[PBE+U] BiFeO6Sc2 (space group Cm), +1% biaxial strain in the (001) plane: largest spin moment on one atom = 3.757 μB